DFT results

With ωB97X-D3(BJ), we obtain for gaseous MnOBr (name: bromooxomanganese) a zero-point energy of 0.066 eV. With ωB97X-D3(BJ), we obtain for gaseous PH(iPr)⁻ (singlet, anion of: hydrido(isopropyl)phosphorus) a zero-point energy of 2.748 eV. With ωB97X-D3(BJ), we obtain for gaseous AlCl2(hfac)⁺ (doublet, cation of: dichloro(hexafluoroacetylacetonato)aluminium) a zero-point energy of 1.930 eV. With ωB97X-D3(BJ), we obtain for gaseous Hf(CF3)(OMe)3⁺ (doublet, rearranged, cation of: trimethoxo(trifluoromethyl)hafnium) a zero-point energy of 3.666 eV.